Q: What does r2SCAN+rVV10 give for H2S adsorbed on α-cristobalite SiO2(101) with 4.9 Si-H per nm² (coverage 0.61 per nm², intact)?
A: The minimum non-bonding separation of adsorbate H from surface O is 2.52 Å and the largest Δr(S–H) upon adsorption is 0.001 Å.